Within GGA-PBEsol, the band of the O-H stretch of OH bonded to Hf (the lower in wavenumber of 2 such; one mode per cell) at the reacting site after the step O-H* + O-Hf(OH)3* → (O)2Hf(OH)2* + H2O (earlier: HfCl4 binds at O-H and loses Cl as HCl, then H2O replaces the grafted group's Cl with OH, releasing HCl (three times)) on amorphous SiO₂ surface with 4.1 OH groups per nm² (1.5 nm² cell) (remark: such values missed their lab check in r2SCAN+rVV10; one small patch, and a learned potential made the glass; the product may have lower forms) is found to have a harmonic frequency of 3729 cm^-1.